First-principles data

formula, space group, system, theory, remark, result
alpha-aluminum oxide, -, Cu_i–Ga_Al center, DFT-HSE06, -, pair binding energy for Ga_Al[0] + Cu_i[3+] → (Ga_Al-Cu_i)[3+] (energy released on pairing) 0.13 eV; pair binding energy for Ga_Al[0] + Cu_i[2+] → (Ga_Al-Cu_i)[2+] (energy released on pairing) 0.07 eV; pair binding energy for Ga_Al[0] + Cu_i[1+] → (Ga_Al-Cu_i)[1+] (energy released on pairing) 0.07 eV
Al4TiO8, "C2/m, No. 12", "F_O center, site 4i at 0.17 0 0.23", r2SCAN with HSE06 band edges, "further charges may be stable; Its formation energy is below zero at every Fermi level, so either the crystal takes up this defect in bulk, or a competing phase that would limit it isn't listed", "zero-phonon transition energy for hole capture by the q = 0 defect 3.26 eV; E_rel (h⁺ capture at q = 0) 0.87 eV; mean phonon energy ħω for hole capture at q = 0 90 meV; Huang–Rhys factor S (lower bound, hole capture, q = 0) 9.7; classical hole capture barrier (q = 0) 1.63 eV; peak emission energy Eem for hole capture at charge 0 (if radiative) 2.38 eV"
cesium tetrabromozincate (Cs2ZnBr4), "Pnma, No. 62", "(010) surface plane, Br-terminated, with Cs2ZnBr2 beneath, from the bulk band edges", r2SCAN+rVV10, -, electron affinity (EA) 2.31 eV
CoSnBr6, "C2/c, No. 15", -, r2SCAN+U+rVV10, -, magnetic moment per atom 0.00 μB per atom
VWO4(110) surface, "Cmmm, No. 65", "O-terminated, with W beneath and, on the other side, O-terminated, with V beneath", DFT-r2SCAN, -, mean surface energy γ 1.32 J m⁻²; mean surface stress (fxx + fyy)/2 (tension positive) -0.6 N/m
calcium pyrotantalate (Ca2Ta2O7), "C2/m, No. 12", "(021) surface plane, O-terminated, with O beneath", DFT-r2SCAN, -, E − E_VBM of occupied surface states 0.72 eV; unoccupied surface-state depth (Ec − Ess) 0.11 eV; tensile surface stress τ averaged over in-plane directions 0.2 N/m
Ga2GeSe, "I-42d, No. 122", F_Se center, r2SCAN with HSE06 band edges, further charges may be stable, "zero-phonon transition energy for hole capture by the q = 0 defect 0.60 eV; E_rel (h⁺ capture at q = 0) 0.07 eV; peak emission energy Eem for hole capture at charge 0 (if radiative) 0.54 eV; PL FWHM (300 K, hole capture, initial charge 0) 0.14 eV"
monoclinic Cu2SiS3, -, "Ni_Cu center, site 4a at 0 0.25 0.5, in the growth that favours it most", r2SCAN with HSE06 band edges, -, midgap formation energy 1.03 eV
silicon (Si), -, "diffusion of Si-site Te via Si vacancies, neutral charge state, unpaired electrons: 2", RPA+ on HSE06's orbitals, "If the spin changes on the way, to 0 unpaired electrons, the barrier in r2SCAN could be as low as 1.95 eV; If the spin changes on the way, to 0 unpaired electrons, the barrier in HSE06 could be as low as 1.97 eV; The program warned of gap_may_close and lost_moment; this method missed its lab check", 3D migration barrier 2.06 eV
10H-ZnS, P63mc, "S vacancy, site 2a at 0 0 0.28", r2SCAN with HSE06 band edges, -, "PL FWHM (300 K, hole capture, initial charge +1) 0.56 eV"
Mg2Cu3Si, P63/mmc, dilute Ga solute, DFT-r2SCAN, it replaces Si, enthalpy of solution at saturation -0.02 eV; change in volume on solute incorporation 3.0 Å³ per solute atom
RbNbO3, P4mm, Tb on Rb's site, r2SCAN with HSE06 band edges, further charges may be stable; 4f levels left out, (2+/1+) level relative to the valence band maximum 3.01 eV; (2+/1+) level's depth below the conduction band minimum 0.06 eV; (1+/0) level's depth below the conduction band minimum 0.01 eV
AgIn0.75Bi0.25Se2, R-3m, random alloy, DFT-r2SCAN, -, alloy mixing energy E_mix -6.6 meV/atom; regular-solution interaction parameter -0.141 eV per shared site; crystal density 7.27 g/cc; V/V_Vegard − 1 -0.2 %
InAl2P3, "Cc, No. 9", hole trapped by its own lattice distortion, DFT-r2SCAN, no self-trapped carrier was found, self-trapping energy 0.00 eV
BiCuS2, "Pnma, No. 62", "S_Bi center, in the growth that favours it most", r2SCAN+rVV10 with HSE06 band edges, -, ΔEf(q = +1) with the Fermi energy at the VBM 1.97 eV; ΔEf(q = -1) with the Fermi energy at the VBM 2.90 eV
CaB5O8(OH)·H2O, "P21/c, No. 14", "F_O center, site 4e at 0.21 0.07 0.07", r2SCAN+rVV10 with HSE06 band edges, -, (1+/1−) level relative to the valence band maximum 3.81 eV; (1+/1−) level's depth below the conduction band minimum 3.52 eV
boron arsenide (BAs), "F-43m, No. 216", "migration of the N interstitial, zinc-blende, 1- charge state", DFT-r2SCAN, -, 3D migration barrier 1.44 eV
Ta2AuAl(101) surface, "I4/mmm, No. 139", "terminated by half a plane of Au, with Ta beneath", DFT-r2SCAN, -, surface energy 2.59 J m⁻²
CaBe2Ge2-type UCo2P2(100) surface, -, "UCo2P2-terminated, with UCo2P2 beneath", DFT-r2SCAN, -, sphere-integrated magnetic moment of the topmost uranium atoms 2.32 μ_B
ZnIn2TeSe3, P1, "In vacancy, site 1a at 0.49 0.52 0.0, in the growth that favours it most", r2SCAN+rVV10 with HSE06 band edges, further charges may be stable, midgap formation energy 2.56 eV
CdZn3O4, "Pmn21, No. 31", "Tb_Cd center, in the growth that favours it most", r2SCAN with HSE06 band edges, further charges may be stable, ΔEf(q = +1) with the Fermi energy at the VBM -1.63 eV; ΔEf(q = 0) with the Fermi energy at the VBM 0.33 eV
Ca3Zr2O7, Cmcm, "(511) surface, ending in 5 O over 2 O", DFT-r2SCAN, -, E − E_VBM of occupied surface states 0.92 eV; tensile surface stress τ averaged over in-plane directions 0.6 N/m
ZnMo2O7, P21, "(101) surface, ending in O over O and Mo, from the bulk band edges", DFT-HSE06, -, ionization energy 9.92 eV
V0.25La0.75Pd3, Pm-3m, random alloy, DFT-r2SCAN, -, alloy mixing energy E_mix 28.3 meV/atom; regular-solution interaction parameter 0.604 eV per shared site; crystal density 10.3 g/cc; V/V_Vegard − 1 0.5 %
Ti5FeSb2(110) surface, "I4/mcm, No. 140", "Ti2Sb2-terminated, with 2 Ti beneath", DFT-r2SCAN, -, work function φ 3.90 eV
Fe0.75Sn0.25Pt3, Pm-3m, random alloy, DFT-r2SCAN, -, alloy mixing energy E_mix 12.2 meV/atom; regular-solution interaction parameter 0.259 eV per shared site; crystal density 18.08 g/cc; V/V_Vegard − 1 0.2 %
BaCaGa3, "Cmcm, No. 63", -, r2SCAN+rVV10, -, smallest gallium–gallium separation d_min 2.43 Å; shortest Ca–Ga distance 3.31 Å; shortest Ba–Ga distance 3.37 Å
La2TiO5, Pnma, interstitial Ti, r2SCAN with HSE06 band edges, further charges may be stable, number of unpaired electrons in the +4 charge state 0.00; number of unpaired electrons in the +3 charge state 1; number of unpaired electrons in the +2 charge state 2
SrBi2O6(0001) surface, "P-31m, No. 162", "terminated by half a plane of Sr, with 3 O beneath", DFT-r2SCAN, -, surface energy 0.74 J m⁻²
CaMoxMn1−xO3 (x = 0.75), "Pnma, No. 62", randomly substituted solid solution, r2SCAN+U, -, volume per atom 11.9 Å3/atom
LaCO, "C2/m, No. 12", "V_O migration, ion charge: -2, path: the easiest", r2SCAN on a learned potential's paths, -, activation barrier for hopping 0.54 eV
kesterite copper magnesium tin selenide, -, "Mg_Cu center, site 2c at 0 0.5 0.25, in the growth that favours it most", r2SCAN with HSE06 band edges, -, midgap formation energy 0.23 eV